crystal & system & functional & remark & change in enthalpy on reaction, ΔH, at 298 K [eV] \\
\hline
reaction Ru(CH2CHCH2)2(cod)(g) + 28 H2O(g) → Ru(s) + 14 CO2(g) + 39 H2(g) & cod: 1,5-cyclooctadiene & CCSD(T) with measured sublimation enthalpies & - & 11.82 \\
overall ALD reaction Mo(C6H6)2(g) + 6 HCHO(g) → Mo(s) + 6 C2H2(g) + 6 CO(g) + 6 H2(g) & - & CCSD(T) with measured sublimation enthalpies & - & 10.76 \\
reaction 1/2 [RhCl(PF3)2]2(g) + 1/2 H2O(g) → Rh(s) + 2 PF3(g) + 1/4 O2(g) + HCl(g) & - & ωB97M(2) with measured sublimation enthalpies & the same calculation in ωB97M-V missed its lab check & 2.31 \\
overall reaction IrH(PF3)4(g) + (9/2)N2O(g) → Ir(s) + 4POF3(g) + (9/2)N2(g) + (1/2)H2O(g) & - & ωB97M-V with measured sublimation enthalpies & this method missed its lab check & -14.59 \\